Crystal	Space group	System	Method	Remark	Result
Ru$_{4}$Mn$_{2}$Sc$_{3}$Hf$_{3}$	I4/mmm	-	DFT-r2SCAN	doubtful: it includes the strain energy of another functional's geometry	energy of mixing from Sc3MnRu2 and Hf3MnRu2 in the P4/mmm structure 6.813 meV/atom
Nb$_{2}$Ta$_{2}$As$_{5}$P$_{3}$	Cm	As$_{\mathrm{P}}^{0}$ defect (next to 3 As, 2 Nb and 1 Ta), 36-atom host supercell, chemical potentials taken from the elemental phases	MS0	doubtful: it includes the strain energy of another functional's geometry	defect formation energy 0.1 eV
Ti$_{5}$Ge	Cmmm	-	DFT-PBEsol	-	density of states within about 0.4 eV of the Fermi level 1.271 states/eV per atom
Mo$_{2}$CrCN$_{2}$ (11$\bar{2}$0)	P$\bar{6}$m2	7.0-Å-thick slab	BLYP	-	computed band gap 0.0 eV